Calculated properties

## fluorinated monoclinic HfO2(-111) surface at a F coverage of 18.3 nm⁻², ligand transfer F* + Sn(acac)2 → acac* + SnF(acac), which hands acac to a top Hf atom (originally bonded to 5 F and 3 O), A = 1.31 nm² per surface cell
r2SCAN+rVV10 results
remark: the starting site has a lower form; the surface is metastable, as it has a lower form
new O–Hf bond length in the product: 2.34 Å